Calculated properties

When a substitutional O impurity at the F site (1-fold site) in a sheet of vanadium tetrafluoride (doped with 12.5% oxygen) is calculated with LDA, the ΔA_atom/A_atom is 1.983 %.